{"formula": "monoclinic BNa3P2", "sg": "P21/c, monoclinic", "case": "B self-interstitial", "xc": "r2SCAN with HSE06 band edges", "remark": "further charges may be stable", "(2−/1−) charge transition level above the VBM [eV]": 2.23, "(2−/1−) charge transition level below the CBM [eV]": 0.37, "(3−/2−) charge transition level above the VBM [eV]": 2.61, "(3−/2−) charge transition level below the CBM [eV]": 0.00}
{"formula": "orthorhombic S2Sc2Te", "sg": "Immm, orthorhombic", "case": "Te self-interstitial", "xc": "hybrid DFT (HSE06)", "remark": "further charges may be stable", "(0/4+) charge transition level above the VBM [eV]": 0.02, "(0/4+) charge transition level below the CBM [eV]": 1.51}
{"formula": "amorphous Al–N (50 at.% Al and 50 at.% N)", "case": "Ir on the Al site, site average", "xc": "hybrid DFT (HSE06)", "remark": "this method failed its lab check in oxides; a learned potential made the glass", "(1+/2+) charge transition level above the VBM [eV]": 0.51, "(1+/2+) charge transition level below the CBM [eV]": 3.01, "(0/1+) charge transition level above the VBM [eV]": 1.13, "(0/1+) charge transition level below the CBM [eV]": 2.39, "(1−/0) charge transition level above the VBM [eV]": 2.10, "(1−/0) charge transition level below the CBM [eV]": 1.42}
{"formula": "wurtzstannite Cu2GeHgS4", "case": "Cr on the Cu site", "xc": "DD-RSH-CAM", "(0/1+) charge transition level above the VBM [eV]": 1.57, "(0/1+) charge transition level below the CBM [eV]": 0.02}
{"formula": "triclinic B2O5Pb2", "sg": "P1, triclinic", "case": "Ge on the B site, 1a (0.2, 0.35, 0.01)", "xc": "r2SCAN with HSE06 band edges", "(1−/1+) charge transition level above the VBM [eV]": 3.08, "(1−/1+) charge transition level below the CBM [eV]": 0.68}
{"formula": "monoclinic tritin octafluoride", "sg": "P21/c, monoclinic", "case": "S on the F site, 4e Wyckoff site, (x, y, z) = (0.31, 0.04, 0.14)", "xc": "r2SCAN+rVV10 with HSE06 band edges", "(2+/3+) charge transition level above the VBM [eV]": 0.39}
{"formula": "orthorhombic zirconium dioxide", "sg": "Pca21, orthorhombic", "case": "Ni on the Zr site", "xc": "r2SCAN with HSE06 band edges", "remark": "further charges may be stable", "(0/2+) charge transition level above the VBM [eV]": 1.10, "(0/2+) charge transition level below the CBM [eV]": 4.39}
{"formula": "orthorhombic Ge3O8Sn", "sg": "Immm, orthorhombic", "case": "Al on the Sn site", "xc": "DD-RSH-CAM", "remark": "further charges may be stable", "(0/1+) charge transition level above the VBM [eV]": 1.30, "(0/1+) charge transition level below the CBM [eV]": 3.36}
{"formula": "Cu3AsS4", "sg": "Pmn21", "case": "S on As's site", "xc": "hybrid DFT (HSE06)", "remark": "further charges may be stable", "(1−/0) charge transition level above the VBM [eV]": 0.49, "(1−/0) charge transition level below the CBM [eV]": 0.45}
{"formula": "amorphous W–O (25 at.% W and 75 at.% O)", "case": "Cu in an interstitial position, site average", "xc": "DFT (r2SCAN)", "remark": "the same calculation in HSE06 failed its lab check; a learned potential made the glass", "(2+/3+) charge transition level above the VBM [eV]": 0.22}
{"formula": "monoclinic CdCu2GeS2Se2", "sg": "C2, monoclinic", "case": "F on the Se site", "xc": "hybrid DFT (HSE06)", "(1−/1+) charge transition level above the VBM [eV]": 0.98, "(1−/1+) charge transition level below the CBM [eV]": 0.22}
{"formula": "L-FMg2N", "case": "N self-interstitial", "xc": "r2SCAN with HSE06 band edges", "(1+/2+) charge transition level above the VBM [eV]": 0.40}